Calculated properties

| Compound | System | Functional | Remark | Result |
|---|---|---|---|---|
| SiF4 on the Si-precovered (14.5 atoms nm⁻²), Si-terminated tetragonal WSi2(112) surface | slab area 1.24 × 10⁻¹⁴ cm² per cell | RPBE//rev-vdW-DF2 | the same calculation in rev-vdW-DF2 missed its lab check on clean surfaces; an adsorbed state may be short-lived; the search may have missed a lower arrangement of the layer | adsorption energy (negative if bound) 0.09 eV; change in adsorption energy from the clean surface (positive if weaker) 0.01 eV |
| H2O adsorbed on Rh(111) precovered with 1.9 (MeCp) per nm² | 1.57 nm² cell | RPBE//rev-vdW-DF2 | the same calculation in rev-vdW-DF2 missed its lab check on clean surfaces | adsorption energy (negative if bound) -0.11 eV |
| hexafluoroacetylacetone (enol) adsorbed on a free monolayer of WS2 | coverage 0.72 per nm², intact | RPBE-D3//r2SCAN+rVV10 | not checked against measurements | adsorption energy (negative if bound) -0.47 eV |
| octafluorocyclobutane adsorbed on chlorinated rutile TiO2(110), with 2.6 terminal Cl and 2.6 bridging Cl per nm² | not dissociated, surface concentration 0.87E14 cm-2 | r2SCAN+rVV10 | not checked against measurements; depends on the slab's thickness | adsorption energy (negative if bound) -0.69 eV |
| Ir(acac)3* on Ir(211) with 4.4 Al* per nm² | 1.82 nm² cell, acac: acetylacetonate | r2SCAN+rVV10//rev-vdW-DF2 | the same calculation in rev-vdW-DF2 missed its lab check on clean surfaces | adsorption energy (negative if bound) -3.77 eV; change in adsorption energy from the clean surface (positive if weaker) 0.22 eV |
| Al(CH3)2Cl adsorbate on the Al termination of θ-CuAl2(001) with an existing iodine adlayer of 6.8 atoms nm⁻² | slab area 1.46 × 10⁻¹⁴ cm² per cell | r2SCAN+rVV10//rev-vdW-DF2 | the same calculation in rev-vdW-DF2 missed its lab check on clean surfaces | adsorption energy (negative if bound) -0.65 eV |
| Si3H8 adsorbed on Si-terminated RhSi(011) (MnP type, axes b < a < c) carrying 8.8 preadsorbed Cl per nm² | slab area 1.58 × 10⁻¹⁴ cm² per cell | RPBE//rev-vdW-DF2 | the same calculation in rev-vdW-DF2 missed its lab check on clean surfaces | adsorption energy (negative if bound) 0.97 eV |
| dicobalt hexacarbonyl tert-butylacetylene adsorbed on bare In0.5Ga0.5As(110) | coverage 0.51 per nm², intact | r2SCAN+rVV10 | this method missed its lab check; the alloy is an ordered stand-in | adsorption energy (negative if bound) -0.85 eV |
| SiMe3(NMe2) adsorbed on bare 4H-SiC(11-20) | not dissociated, surface concentration 0.93E14 cm-2 | r2SCAN+rVV10 | this method missed its lab check; at best metastable, as a reacted form is lower in r2SCAN+rVV10 | adsorption energy (negative if bound) -1.78 eV |
| Mo((CH3)3CN)2Cl2 adsorbed on Mo(110) precovered with 14.3 Al per nm² | slab area 1.75 × 10⁻¹⁴ cm² per cell | r2SCAN+rVV10//rev-vdW-DF2 | the same calculation in rev-vdW-DF2 missed its lab check on clean surfaces; an adsorbed state may be short-lived; it may split as it lands | adsorption energy (negative if bound) -2.97 eV |
| Ru(acac)3 adsorbed on Al-terminated RuAl(100) precovered with 2.5 CH3 per nm² | 1.61 nm² cell, acac: acetylacetonate | r2SCAN+rVV10//rev-vdW-DF2 | the same calculation in rev-vdW-DF2 missed its lab check on clean surfaces | adsorption energy (negative if bound) -3.62 eV; change in adsorption energy from the clean surface (positive if weaker) -0.19 eV |
| HCl/Si-terminated Mo3Si(110) with an N precoverage of 11.8 nm⁻² | slab area 1.35 × 10⁻¹⁴ cm² per cell | RPBE//rev-vdW-DF2 | the same calculation in rev-vdW-DF2 missed its lab check on clean surfaces; the surface itself rearranges; the layer rearranges into a lower form than its reference; an adsorbed state may be short-lived; may include a further rebuilding of the surface | adsorption energy (negative if bound) 0.04 eV; change in adsorption energy from the clean surface (positive if weaker) -0.08 eV |
| aniline adsorbed on fluorinated rutile GeO2(110), with 5.6 terminal F and 5.6 bridging F per nm² | not dissociated, surface concentration 0.93E14 cm-2 | r2SCAN+rVV10 | not checked against measurements; the gap nearly closes, so it's sensitive to the cell and method; depends on the slab's thickness | adsorption energy (negative if bound) -0.96 eV |
| CoCp2 adsorbed on Si(111), with one Cl on each top Si atom | not dissociated, surface concentration 0.87E14 cm-2 | rev-vdW-DF2//r2SCAN+rVV10 | not checked against measurements; the gap nearly closes, so it's sensitive to the cell and method | adsorption energy (negative if bound) -0.89 eV |
| SiMe3(NMe2) adsorbed on α-quartz SiO2(0001) with 9.7 F per nm² | not dissociated, surface concentration 0.70E14 cm-2 | ωB97M-V//r2SCAN+rVV10 | not checked against measurements | adsorption energy (negative if bound) -0.55 eV |
| CH3 adsorbed on Al-terminated Al3Ti(110) precovered with 12.1 C per nm² | 1.4 nm² cell | rev-vdW-DF2 | this method missed its lab check on clean surfaces; the surface itself rearranges; the layer rearranges into a lower form than its reference; the search may have missed a lower arrangement of the layer; may include a further rebuilding of the surface | adsorption energy (negative if bound) -2.50 eV; change in adsorption energy from the clean surface (positive if weaker) -0.57 eV |
| Ru(EtCp)2 adsorbed on Ru(10-15) precovered with 11.8 H per nm² | 1.69 nm² cell | optB88-vdW//rev-vdW-DF2 | the same calculation in rev-vdW-DF2 missed its lab check on clean surfaces; an adsorbate's ring lies on the surface, and has nearly left its metal; an adsorbed state may be short-lived | adsorption energy (negative if bound) -1.60 eV; change in adsorption energy from the clean surface (positive if weaker) 1.26 eV |
| SiMe3(NMe2) adsorbed on β-Si3N4(0001) with 6.0 Cl and 6.0 NH per nm² | not dissociated, surface concentration 0.67E14 cm-2 | r2SCAN+rVV10 | not checked against measurements | adsorption energy (negative if bound) -0.41 eV |
| SiH3N(CH3)2 adsorbed on an IrSi(011) slab (axes b < a < c), Si-terminated and precovered with 7.6 Si per nm² | slab area 1.57 × 10⁻¹⁴ cm² per cell | rev-vdW-DF2 | this method missed its lab check on clean surfaces | adsorption energy (negative if bound) -0.98 eV |
| CO2 adsorbed on aminated monoclinic HfO2(001), with 3.8 bridging NH2 and 3.8 bridging OH per nm² | coverage 0.95 per nm², intact | ωB97M-V//r2SCAN+rVV10 | not checked against measurements; the surface is metastable, as it has a lower form; at best metastable, as a reacted form is lower in r2SCAN+rVV10 | adsorption energy (negative if bound) -0.51 eV |
| SiBr2I2 on the Si-terminated (110) surface of Mo5Si3 | - | rev-vdW-DF2 | this method missed its lab check | adsorption energy (negative if bound) -2.48 eV; formation energy (against HBr(g), SiH4(g), HI(g) and H2(g)) -5.30 eV |
| MeOH adsorbed on bare Ni(100) | coverage 1.04 per nm², intact | rev-vdW-DF2 | the same calculation in r2SCAN+rVV10 missed its lab check | adsorption energy (negative if bound) -0.63 eV |
| CF2 on GaN(0001) whose topmost Ga atoms carry H at 75% occupancy | not dissociated, surface concentration 0.95E14 cm-2 | rev-vdW-DF2//r2SCAN+rVV10 | not checked against measurements; the slab has an unscreened polarization field; at best metastable, as a reacted form is lower in r2SCAN+rVV10 | adsorption energy (negative if bound) -1.06 eV |
| CH3 on Si-terminated tetragonal MoSi2(112) in the presence of preadsorbed bromine (6.5 × 10¹⁴ atoms/cm²) | slab area 1.24 × 10⁻¹⁴ cm² per cell | rev-vdW-DF2 | this method missed its lab check on clean surfaces; the surface itself rearranges; the layer rearranges into a higher form than its reference, and a lower one may exist; the layer has a lower arrangement that the search missed | adsorption energy (negative if bound) -2.60 eV; change in adsorption energy from the clean surface (positive if weaker) 0.24 eV |
| AlMe2(OiPr) adsorbed on fluorinated rutile SnO2(110), with 4.7 terminal F and 4.7 bridging F per nm² | not dissociated, surface concentration 0.78E14 cm-2 | RPBE-D3//r2SCAN+rVV10 | not checked against measurements; the gap nearly closes, so it's sensitive to the cell and method; depends on the slab's thickness; counts from the monomer, though the vapour can be largely dimers; at best metastable, as a reacted form is lower in r2SCAN+rVV10 | adsorption energy (negative if bound) -1.34 eV |
| CO adsorbed on AlN(0001), with OH on three in four of the top Al atoms and H2O on the rest | coverage 1.00 per nm², intact | rev-vdW-DF2//r2SCAN+rVV10 | not checked against measurements; the slab has an unscreened polarization field; the surface is metastable, as it has a lower form | adsorption energy (negative if bound) -0.15 eV |
| NF3 adsorbed on fluorinated bixbyite Y2O3(111), with 3.1 bridging F per nm² | coverage 0.52 per nm², intact | ωB97M-V//r2SCAN+rVV10 | not checked against measurements; at best metastable, as a reacted form is lower in r2SCAN+rVV10 | adsorption energy (negative if bound) -0.44 eV |
| N2O adsorption on the pristine TiN(111) slab with Ti termination | not dissociated, surface concentration 1.08E14 cm-2 | vdW-DF2 | the same calculation in r2SCAN+rVV10 missed its lab check; the program warned about an electronic state; may include a change of the slab's magnetic state; at best metastable, as a reacted form is lower in r2SCAN+rVV10 | adsorption energy (negative if bound) -3.71 eV |
| SiH3N(CH3)2 adsorbed on Si-terminated C54-TiSi2(111) precovered with 10.3 Cl per nm² | 1.36 nm² cell | r2SCAN+rVV10//rev-vdW-DF2 | the same calculation in rev-vdW-DF2 missed its lab check on clean surfaces; the surface itself rearranges; the layer rearranges into a lower form than its reference; it may split as it lands; the layer has a lower arrangement that the search missed; may include a further rebuilding of the surface | adsorption energy (negative if bound) -0.40 eV |
| CF2 adsorbed on α-Al2O3(0001) fluorinated to 5.1 terminal (μ1) F and 5.1 bridging F per nm² | not dissociated, surface concentration 0.73E14 cm-2 | rev-vdW-DF2//r2SCAN+rVV10 | not checked against measurements | adsorption energy (negative if bound) -0.93 eV |
| WF6 adsorbed on bare InAs(110) | coverage 0.64 per nm², intact | HSE06-D3//r2SCAN+rVV10 | the same calculation in r2SCAN+rVV10 missed its lab check | adsorption energy (negative if bound) -0.68 eV |
| atomic I adsorbed on Co/Si-terminated CoSi(100) precovered with 1.9 (Cp) per nm² | 1.56 nm² cell | optB88-vdW//rev-vdW-DF2 | the same calculation in rev-vdW-DF2 missed its lab check on clean surfaces | adsorption energy (negative if bound) -2.82 eV |